tetragonal Ag6AuCuSc4 (space group I4mm) was studied in HSEsol, where its electronic DOS in a window of about ±0.4 eV centered on the Fermi energy equals 0.290 states/eV per atom.
Within HSE06+D3(BJ), trigonal Zr3HfSe6Te2 (space group P3m1) is found to have an electronic DOS in a window of about ±0.4 eV centered on the Fermi energy of 0.132 states/eV per atom.
A neutral gallium antisite on the tantalum site (14-fold site) in orthorhombic GaTa5B2 (space group Fmmm) (32-atom supercell) was studied in BEEF-vdW, where its electronic DOS in a window of about ±0.4 eV centered on the Fermi energy equals 0.405 states/eV per atom.
Within SOGGA, rhombohedral NiIr3B3 (space group R-3) is found to have an electronic DOS in a window of about ±0.4 eV centered on the Fermi energy of 0.366 states/eV per atom.